Calculated properties

| Crystal | Space group | System | Theory | Result |
|---|---|---|---|---|
| rhombohedral Ce2TiAlO6 | No. 148 | - | GGA-PBEsol | D_calc 6.680 g/cc; ⟨dNN⟩ 2.002 Å; a-axis lattice constant 5.466 Å; mean interatomic distance between cerium and its 9 nearest neighbouring atoms 2.598 Å |
| orthorhombic CdZn3Se3Te | No. 25 | +1.2% uniaxial strain along [010] | LDA | total energy per atom referenced to zero strain 0.769 meV atom⁻¹; axial stress under uniaxial loading (tensile positive) 0.835 GPa |